[rev-vdW-DF2//r2SCAN+rVV10] a-HfO2 with an areal fluorine density of 6.7×10¹⁴ cm⁻², reaction Hf(C2H5)3* + F* + Zn(C2H5)2(g) → Hf(C2H5)4* + ZnF(C2H5)(g) at a top Hf atom (originally bonded to 5 F and 1 O), cell area 1.19 nm² (remark: not checked against measurements; a state may be metastable; one patch of a glass that a learned potential made; the surface is metastable, as it has a lower form): reaction energy ΔE for taking up the ligand = 2.03 eV
[r2SCAN + T-matrix and Boltzmann transport] 3C-SiC in F-43m, Ca-for-Si substitution, charge state -1, 1 unpaired electron, free-carrier scattering neglected, defect concentration 1 × 10²⁰ cm⁻³ (remark: this method missed its lab check on dopants that give free carriers; the defect's scattering is probably a little low; leaves out scattering by the defect's spin or reorientation): average inverse relaxation time for phonon-defect scattering at 2 THz = 0.55 ns⁻¹, average inverse relaxation time for phonon-defect scattering at 3 THz = 4.4 ns⁻¹, average inverse relaxation time for phonon-defect scattering at 4 THz = 46 ns⁻¹, average inverse relaxation time for phonon-defect scattering at 6 THz = 220 ns⁻¹, average inverse relaxation time for phonon-defect scattering at 8 THz = 120 ns⁻¹, average inverse relaxation time for phonon-defect scattering at 12 THz = 72 ns⁻¹
[ωB97M(2) with measured sublimation enthalpies] reaction Rh(CH2CHCH2)(CO)2(g) + 1/4 N2H4(g) → Rh(s) + CH3CHCH2(g) + 2 CO(g) + 1/4 N2(g) (remark: the same calculation in ωB97M-V missed its lab check): ΔH_r at 298 K = -0.06 eV
[r2SCAN] MgAl2O4 spinel in Fd-3m, Cu on Mg's site: net atomic charge of Cu from Bader analysis, defect charge state +2 = 1.43 e, net atomic charge of Cu from Bader analysis, defect charge state +1 = 1.39 e, net atomic charge of Cu from Bader analysis, defect charge state 0 = 1.21 e, net atomic charge of Cu from Bader analysis, defect charge state -1 = 0.67 e
[r2SCAN-D4/SMD//B3LYP-D4] the aqueous cleavage of the Ge-Si bond of GeH(SiH3)(OH)-SiH3 (a cluster model of SiGe) by water, 3 further explicit waters, in pure water, direct path with no adduct (remark: this method missed its lab check): G_rel of the reactant complex (RC) at 25 °C, with the infinitely separated reactants set to zero = 9.7 kJ mol⁻¹, ΔG‡ relative to separated reactants (Ge-O forming, Ge-Si breaking, H transfer, 25 °C) = 159.8 kJ mol⁻¹, relative free energy of the product complex (PC) at 25 °C, with the sum of the isolated reactants set to zero = 0.1 kJ mol⁻¹
[PBEsol ΔSCF on r2SCAN+rVV10 geometries] NiSi(010) (clean surface, Pnma indexing, b = shortest axis), C atom (bonded to H, N and 2 C; one of 2 alike) of intact adsorbed SiH3(NiPr2), 0.89 nm⁻² coverage (remark: not checked against measurements; the thin slab distorts; the surface is metastable, as it has a lower form): core-level C 1s binding-energy shift (relative to C bonded to H, N and 2 C in gaseous SiH3(NiPr2), after adding the adsorbate-free surface's work function) = -0.51 eV
[scalar-relativistic r2SCAN] isolated neutral F–Zr diatomic system, lowest electronic state found, unrestricted calculation: difference between the numbers of majority- and minority-spin electrons at 1.6 Å = 3
[harmonic transition-state theory on optB88-vdW//rev-vdW-DF2] dissociation of adsorbed SiCl2I2 into SiClI2* and Cl* on Si-terminated t-MoSi2(112) (tetragonal) (remark: the same calculation in rev-vdW-DF2 missed its lab check on barriers; the path may rise further; the barrier may be far too high, as the path may not begin at the reactant's lowest pose; only an estimate, as no saddle converged): log10 k_b (s⁻¹ per site, unit coverages) at 300 °C = 0.0, reactive sticking coefficient at 300 °C (log10) = 0.0
[r2SCAN with semicore states] amorphous InGaZnO4 (a-InGaZnO4), O atom (bonded to 1 In, 2 Ga and 1 Zn at 1.88 to 2.29 Å), non-defective cell, melt-quench realization 7 (remark: such values missed their lab check; a learned potential made the glass): ¹⁷O quadrupole coupling constant (C_Q) = -3.04 MHz
[HSE06] nitrogen substituting for oxygen in amorphous indium gallium zinc oxide (In:Ga:Zn = 3:1:2), in place of an O atom that had three In nearest neighbors at 2.08, 2.09 and 2.12 Å (remark: a learned potential made the glass; not checked against measurements, and a related check on crystals missed; one site in one model): transition level ε(+1/-1) measured from the VBM = 1.60 eV
[r2SCAN-D4//ωB97X-D3(BJ)] gas-phase electron-impact dissociative ionization ZrCl3(NSi2H6) + e⁻ → Cl⁺ + ZrCl2(NSi2H6) + 2e⁻ (remark: not checked against measurements): thermodynamic energy threshold E_thr at 0 K = 18.05 eV
[CCSD(T)//ωB97X-D3(BJ)] homogeneous gas-phase protolytic reaction between SnCl2 and HCOOH producing Sn(HCOO)Cl and HCl (remark: the same calculation in ωB97M-V missed its lab check on activation energies; its basis overbinds saddles with such heavy atoms, so the barrier is probably too low): enthalpy barrier at 298 K with respect to the free reactants on the singlet potential energy surface = -0.8 kJ mol⁻¹